| Formula | Symmetry | Case | Theory | IP [eV] |
|---|---|---|---|---|
| monoclinic FO₂V(100) surface | No. 14 | - | r2SCAN+rVV10 | 8.88 |
| monoclinic Ca₄Na₂O₁₀(100) surface | No. 14 | - | r2SCAN meta-GGA | 2.65 |
| Sr2CaTeO6 | P21/c | (011) surface | r2SCAN meta-GGA | 3.75 |
| orthorhombic Ba₂O₃Zn(010) surface | No. 44 | - | r2SCAN meta-GGA | 2.35 |
| monoclinic AlCaLiN₂(102) surface | No. 14 | - | r2SCAN meta-GGA | 3.50 |
| orthorhombic Al₇As₃P₂S₃(010) surface | No. 26 | - | r2SCAN+rVV10 | 6.10 |
| tetragonal K₄Se₄Sn(101) surface | No. 114 | - | r2SCAN+rVV10 | 4.21 |
| monoclinic ordered MgSe₀.₅S₁.₅(001) surface | No. 4 | - | r2SCAN+rVV10 | 5.83 |
| rhombohedral AuRhS₂(011̄2) surface | No. 166 | - | r2SCAN+rVV10 | 5.72 |
| cubic BeO₄Rb₂Si(110) surface | No. 216 | - | r2SCAN meta-GGA | 3.32 |
| tetragonal Cu₂O₄Tl(211) surface | No. 88 | - | r2SCAN+U+rVV10 | 6.16 |
| trigonal O₁₅Sr₅Ta₄(0001) surface | No. 164 | - | r2SCAN meta-GGA | 5.27 |